Calculations on a neutral Si vacancy (V_Si) (site 5 of 5) in Ge6Si5C3 (Cm) (28 atoms per supercell) with DFT (PBEsol) yield a density of states within about 0.4 eV of the Fermi energy of 0.159 states/eV per atom.
With HSE06 hybrid DFT, we obtain for a (110)-oriented surface of RbKNaSb (rubidium potassium sodium antimonide) (F-43m) (film thickness 5.8 Å) a surface formation energy of 0.17 J/m^2.
Calculations on a (010)-oriented surface of Sr2AuN (strontium gold nitride) (P2_1/m) (film thickness 7.8 Å) with HISS (remark: doubtful: the gap is so narrow that the bands may be crossed or inverted) yield a theoretical band gap of 0.11 eV.
Calculations on the Ti-Rh compound Ti2Rh (I4/mmm) with TM yield a density of states within about 0.4 eV of the Fermi energy of 0.614 states/eV per atom.
With DFT (PBEsol), we obtain for In6Al2Sb3P3As2 (Cm) a mixing enthalpy with respect to Amm2 In3AlP3As and Amm2 In3AlSb3As of 40.74 meV per atom.
Calculations on neutral Sn on the Pd site (Sn_Pd) in Pd-Ni-Sn compound PdNi2Sn4 (R-3m) (relative to the pure elements, supercell of 28 atoms) with DFT (PBEsol) (remark: doubtful) yield an E_f of 1.38 eV.
With BEEF-vdW, we obtain for a neutral Ba interstitial in BaMg4Ge3 (P4/mmm) (32-atom cell) a density of states within about 0.4 eV of the Fermi energy of 0.208 states/eV per atom.
With r2SCAN meta-GGA, we obtain for a (001)-oriented surface of Rh-Sn compound Rh2Sn (Pnma) (film thickness 12.0 Å) a work function φ of 4.54 eV.
Calculations on the Sc-Ag compound Sc2Ag3 (I4/mmm) with r2SCAN meta-GGA yield an elastic stiffness coefficient c33 of 127.0 GPa, an elastic stiffness coefficient c44 of 44.97 GPa and a Hill-averaged Poisson ratio of 0.348.
Calculations on an Al-on-Ge substitution (Al_Ge) in Zr2TiGeO8 (P2) (1 out of 4) with DFT (PBEsol) yield a total spin moment ms of the cell of 0.999 Bohr magnetons and a highest spin moment of any atom of 0.078 Bohr magnetons.
Calculations on a N-on-O substitution (N_O) in fluorite plutonium dioxide (1 out of 16) with HSE06 hybrid DFT (remark: doubtful: the cells may be in different spin or electronic states, so their differences needn't come from the stated change) yield a density of states within about 0.4 eV of the Fermi energy of 0.163 states/eV per atom and a highest spin moment of any atom of 3.675 Bohr magnetons.
With mBEEF, we obtain for a Pb-on-In substitution (Pb_In) in K2NaInBr4 (potassium sodium indium bromide) (P2/m) (1 out of 4) a theoretical width of the largest electronic gap close to EF of 2.220 eV and a theoretical gap between the highest occupied and lowest unoccupied levels of 1.159 eV.
Calculations on the Mo-Pt-Ga compound Mo6PtGa (Pm-3) with r2SCAN meta-GGA yield a density of states within about 0.4 eV of the Fermi energy of 0.656 states/eV per atom.
Calculations on a Pt-on-Au substitution (Pt_Au) in gold(III) phosphate (C2/c) (1 out of 6) with r2SCAN+rVV10 yield a total spin moment ms of the cell of 1 Bohr magnetons and a highest spin moment of any atom of 0.497 Bohr magnetons.
Calculations on BeCu3Se2Te2 (C2) with vdW-DF-cx (remark: doubtful: it includes the strain energy of another functional's geometry) yield a mixing enthalpy with respect to I-42d Be2SeTe and I-42d Cu2SeTe of 17.39 meV per atom.
With EV93, we obtain for a neutral Na vacancy (site 2 of 2) in Na2CdPbO4 (P2/m) (32-atom cell) a total spin moment ms of the cell of 1 Bohr magnetons and a highest spin moment of any atom of 0.105 Bohr magnetons.
With r2SCAN+rVV10, we obtain for a (110)-oriented surface of copper(III) oxide (Fdd2) (film thickness 11.2 Å) an electron affinity (EA) of 7.20 eV.
Calculations on VInF3 (vanadium indium fluoride) (C2/m) with PBEsol+DMFT yield a theoretical band gap of 0.00 eV.
With r2SCAN meta-GGA, we obtain for the Ag-Sn compound Ag7Sn3 (C2/m) a cell volume per atom of 19.4 A^3/atom.
Calculations on a neutral N interstitial in CaB2N4H16 (C2/m) (69-atom cell, from the pure elements) with SCAN+rVV10 (remark: doubtful: it includes the strain energy of another functional's geometry) yield an E_f of 0.67 eV.
In experiments on Ge0.8Si0.2 (alloy, Fd-3m), the band gap is 0.86 eV (single crystal). With HSE06 hybrid DFT, we obtain for Ge4Si (I4_1/amd) a theoretical band gap of 0.94 eV.
Calculations on a (100)-oriented surface of tetragonal double perovskite barium yttrium tantalate (film thickness 8.9 Å) with r2SCAN+D3(BJ)-ATM yield an electron affinity (EA) of 1.85 eV.
With HSE06 hybrid DFT, we obtain for KNaTeBr6 (P312) a theoretical band gap of 3.29 eV.
Calculations on an Al-on-In substitution (Al_In) (12-fold site) in Hf-Co-In compound HfCoIn5 (P4/mmm) (1 out of 20) with r2SCAN meta-GGA yield a density of states within about 0.4 eV of the Fermi energy of 0.434 states/eV per atom.
Calculations on a neutral As vacancy in ZrNi5As (P4/mmm) (28-atom cell) with r2SCAN meta-GGA yield a mean outward displacement of first-shell atoms from the defect site of -0.052 Å and a largest displacement of a host atom of 0.056 Å.
With r2SCAN+D3(BJ), we obtain for neutral H in an interstitial position (H_i) in Hf4ZrSSe9 (P3m1) (45 atoms per supercell) (remark: doubtful) a total spin moment ms of the cell of 0.469 Bohr magnetons and a highest spin moment of any atom of 0.060 Bohr magnetons.
Calculations on a neutral Ta-on-Co antisite in TaCo (P63/mmc) (36-atom cell, Co-rich) with MACE-MPA-0 (machine-learned potential) yield an E_f of 1.42 eV.
With r2SCAN meta-GGA, we obtain for a (110)-oriented surface of Mg-Sc-Fe compound MgSc2Fe (P4/mmm) (film thickness 6.6 Å) (remark: doubtful: the cells may be in different spin or electronic states, so their differences needn't come from the stated change) a surface formation energy of 1.60 J/m^2.
Calculations on CaZnAsH (Cmc2_1) with HSE06 hybrid DFT yield a theoretical band gap of 1.68 eV.
With r2SCAN+SOC, we obtain for BaIrPtGa2 (P4/nmm) a density of states within about 0.4 eV of the Fermi energy of 0.436 states/eV per atom.
With DFT (PBEsol), we obtain for a (110)-oriented surface of Ca-Mg-Au-In compound CaMgAuIn (C2/m) (film thickness 12.4 Å) a density of states within about 0.2 eV of the Fermi energy of 0.559 states/eV per atom.
With PET-MAD-S 1.6 (machine-learned potential), we obtain for a (100)-oriented surface of Ta3Ge2 (tantalum germanide) (P4/mbm) (film thickness 6.8 Å) a surface formation energy of 2.35 J/m^2.